Simulation summary

With r2SCAN+rVV10, we obtain for the SnS-type monolayer PbSnTe$_2$ with Sn and Te in the upper half and Pb and Te in the lower half (coherent reversal path at constant lattice) (remark: not checked against measurements) an activation barrier for polarization switching of 3.17 meV per 4-atom cell.